| compound | symmetry | system | method | remark | result |
|---|---|---|---|---|---|
| gaseous MoCpF2 | - | name: (cyclopentadienyl)difluoromolybdenum | CCSD(T)//ωB97X-D3(BJ) | not checked against measurements; a ground state's spin is unsure | vertical IE 7.73 eV; adiabatic ionization energy 7.09 eV; vertical electron affinity 1.13 eV; AEA 1.42 eV |
| monoclinic P21/c Hf0.5Zr0.5O2 with 12.5% cation-site Eu doping and 3.12% of O sites vacant for charge compensation | - | stress-free, one quasi-random Hf14Zr14Eu4O62 cell | DFT-LDA | not checked against measurements | shortest pseudocubic lattice parameter 5.125 Å; second-longest pseudocubic lattice parameter 5.187 Å; largest of the three pseudocubic cell lengths 5.266 Å |
| the aqueous equilibrium [Ag(C2H8N2)(H2O)2]⁺ ⇌ [Ag(C2H8N2)(OH)] + H2O + H⁺ | - | ligand, in any protonation state: ethylenediamine | DLPNO-CCSD(T)/CBS//B3LYP-D4 plus ωB97M-V/SMD solvation with no outer waters and a literature proton hydration energy | the same calculation in ωB97M-V/SMD missed its lab check; the method's mean absolute error on like measurements is 4.4 log units | acid ionization constant (pK_a) at 25 °C 11.7 |
| Si-substituted wurtzite AlN (cation-site fraction 6.25%) with compensating cation vacancies (cation-site fraction 2.08%) | - | (0001) film at +1% biaxial strain, one quasi-random Al44Si3N48 cell, lowest unconstrained path found for polarization reversal in 48 formula units | GGA-PBEsol | not checked against measurements | switching barrier Eb 65.1 meV per formula unit |
| amorphous In-Ga-O with In:Ga = 2:1 | - | O atom (bonded to 4 In; 2.62 Å from the defect) at an O vacancy holding one H (charge +1; as H on metal; the missing O was bonded to 4 In; nearest metals In at 2.2 Å, In at 2.2 Å, In at 2.4 Å, In at 2.6 Å and In at 3.6 Å) | HSE06 on r²SCAN geometries | such values missed their lab check; a learned potential made the glass | ¹⁷O C_Q -1.20 MHz |
| ordered inverse spinel dizinc stannate | P4122 | Ta-on-Zn substitution, on the 4a site with 6 O neighbours at a mean 2.13 Å | DD-RSH-CAM | a lower state may be missing; spin-orbit coupling matters here, and is left out; less sure for a partly filled d or f shell; the host's gap may be too wide | ε(2+/3+) − Ev 4.12 eV; Ec − ε(2+/3+) 0.66 eV |
| initially adsorbate-free CoSi2(111) with an outermost Si-Co-Si trilayer, bearing 8.2 adsorbed N atoms per nm² | - | 1.10 nm² cell | r²SCAN+rVV10 | a rebuilt layer, which a real surface needn't reach | mean Bader charge before modification of surface Si bonded to 2 N of the added atoms 0.50 e; mean Bader charge of surface Si bonded to 2 added N, after modification 1.72 e; avg. Si-Co back bond length, surface before modification, intact bonds, surface Si with 2 added N 2.283 Å; mean Si–Co back-bond length after modification, intact back bonds of surface Si bonded to 2 added N 2.322 Å |
| Fe adatom on free-standing 1H-MoSe2 monolayer with a MoSe_3 vacancy cut from the upper face, one Mo removed with three of its Se neighbours | - | - | r²SCAN+rVV10 | this method missed its lab check | adsorption energy at the most stable site, relative to the isolated atom (positive = bound) 5.13 eV; transition-state energy relative to the isolated atom, for passage through the sheet -4.90 eV; energy at the most stable site relative to bulk Fe -0.24 eV; energy change on moving one Fe atom from the bulk to the transition state for crossing the sheet -0.02 eV; most favourable site energy, adatom on the perfect sheet taken as zero -3.46 eV; energy difference between the penetration transition state and an adatom on the pristine sheet, positive if the transition state is higher -3.23 eV |
| amorphous In-Zn-O with In:Zn = 1:3 | - | Zn atom (with a share of the trapped electrons; neighbours O at 1.97, 2.00 and 2.09 Å; nearest metal Zn at 2.57 Å; 1.78 Å from the defect) at an O vacancy (charge 0; the missing O was bonded to 1 In and 3 Zn; nearest metals Zn at 1.6 Å, Zn at 1.8 Å, Zn at 1.8 Å, In at 2.6 Å and Zn at 3.1 Å) | r²SCAN ΔSCF | not checked against measurements; a learned potential made the glass | ΔEB(Zn 2p) with respect to the pristine-film Zn average -0.24 eV |
| SiH2Cl2* dissociation into SiH2Cl* and Cl* on Si-terminated Mo3Si(110) with 5.9 preadsorbed I atoms per nm² | - | 1.35 nm² cell | harmonic transition-state theory on r²SCAN+rVV10//rev-vdW-DF2 | the same calculation in rev-vdW-DF2 missed its lab check on clean surfaces' barriers; the saddle has no imaginary mode on a rigid slab; the layer rearranges into a higher form than its reference, and a lower one may exist; any barrier to entering the layer is left out; DFT didn't follow the whole path | log10(sr) at 300 °C, with sr the reactive sticking coefficient without blocking by the layer -19.9 |
| Sn on Zr's site in amorphous Zr41Si11N48 | - | mean over sites | r²SCAN | a learned potential made the glass | Bader charge of Sn 1.19 e; volume enclosed by the zero-flux surfaces around Sn 17.6 Å^3; m_Sn 0 Bohr magnetons; shortest Sn–X distance (X = any atom) 2.22 Å |
| α-cristobalite SiO2(101) with 4.9 single Si-OH groups per nm² | - | reaction O-Si(OEt)3* → O-SiH(OEt)2* + MeCH=O (β-hydride elimination; following O-H* + Si(OEt)4 → O-Si(OEt)3* + EtOH; the grafted Si is bonded to one O of the surface), 1.63 nm² cell | RPBE//r²SCAN+rVV10 | not checked against measurements | reaction barrier 3.00 eV; reverse barrier height with respect to the products in their adsorbed state 1.36 eV |
| single W adatom on the Al_0.75Mg_0.25 top layer of Al(111) | - | - | RPBE | not checked against measurements; the adatom is metastable, as it's lower once it enters or rearranges the surface; functionals disagree on its spin; the added element's arrangement is assumed | ΔE_hop, easy direction 0.571 eV; Ea (exchange mechanism, adatom with surface atom) 0.144 eV |
| reaction Ir(C2H4)2(Cp)* → Ir(C2H4)2* + (Cp)* on Ir(111) precovered with 7.4 O per nm² | - | 1.61 nm² cell | optB88-vdW//rev-vdW-DF2 | the same calculation in rev-vdW-DF2 missed its lab check on clean surfaces' barriers; the barrier may be far too high, as the path may not begin at the reactant's lowest pose; any barrier to entering the layer is left out; DFT didn't follow the whole path | ETS − E(gas-phase reactant) -0.04 eV |
| pristine NiSi(010) in the Pnma setting with b as the smallest lattice parameter | - | surface Ni atom (bonded to 4 Si, and to Cl of the adsorbate; 0.1 Å above the adsorbate-free surface's top heavy atom) beside intact adsorbed WCl5, coverage 0.89 per nm² | r²SCAN+rVV10 | the thin slab distorts; the surface is metastable, as it has a lower form; at best metastable, as a reacted form is lower | length of the shortest nickel–silicon bond 2.24 Å; longest Ni-Si bond distance 2.39 Å; r(Ni_surf–Cl_ads) 2.37 Å |
| bilayer model 2 of a-SiO2 on top of a-InGaZnO4 | - | O atom (bonded to 2 Ga at 1.96 to 2.09 Å, 1 Zn at 1.98 Å and 1 In at 2.08 Å; 2.5 Å from the defect's centre; 3.4 Å into the amorphous InGaZnO4 from the interface) at an O vacancy with 2 N in place of 2 O beside it (charge 0; 2.6 Å into the amorphous InGaZnO4 from the interface) in a stack | HSE | one small model of the interface; includes a wider rearrangement of the stack; atoms move off their sites | IAO partial charge on O in the ground state -0.90 e |